Calculated properties

With r2SCAN+rVV10, we obtain for Cu4Zn2SiGeS8 in Pm a direction-averaged hole mass m_h (harmonic mean) of 0.647 mₑ. With PBEsol+DMFT, we obtain for ZrNi₂Si₂ in I4/mmm a calculated E_g of 0.00 eV. With LDA, we obtain for TiW₂C₂ in Immm (using the TiNb₂C₂ cell parameters) a calculated E_g of 0.00 eV. With r2SCAN+SOC, we obtain for AgSi in Immm an E_f of 0.30 eV per atom. Calculations on Mo₂Sn₃Pb in Fmm2 with HSE06 yield a bulk modulus K of 129 GPa. With vdW-DF3-opt1, we obtain for Zr₂SnS₆ in C2/m a V/N of 22.6 Å³/atom. With r²SCAN, we obtain for SrAgIn₂Sn in I4mm an a-axis lattice constant of 4.657 Å, a c-axis lattice parameter of 12.47 Å, a density of 6.679 g/cm³ and a mean nearest-neighbor separation of 2.924 Å. Calculations on ScPdNi₄ in F4̄3m (-1.5% uniaxial deformation along [110]) with r²SCAN yield a V/N of 12.5 Å³/atom. Calculations on TaNb₂Co₆Ga₃ in Immm with r²SCAN yield a DOS near E_F (about ±0.4 eV) of 0.244 states/eV per atom, a degree of spin polarisation around E_F of 79.76 %, a maximum zone-centre vibrational frequency of the computational cell of 258.9 cm-1, a maximum site-projected spin moment of 1.170 Bohr magnetons and an alloy formation enthalpy from the Fm3̄m parent compounds TaCo₂Ga and NbCo₂Ga of -0.208 meV atom⁻¹. Calculations on Ba₂SrInC in P4/mmm with PBEsol (remark: doubtful: the cell is unstable against strain in DFT) yield a c11 of 15.92 GPa, a c12 of 48.98 GPa, a c13 of 18.38 GPa, a c33 of 52.76 GPa and a c44 of 16.33 GPa. Calculations on Ta₃Nb₅Pt₂ in Amm2 with PBEsol yield a wavenumber of the lowest-lying optical phonon at the Brillouin zone centre (negative if imaginary) of 47.40 cm-1. With r²SCAN, we obtain for Cu₂CrAlO₄ in C2/m a bulk modulus K of 180 GPa.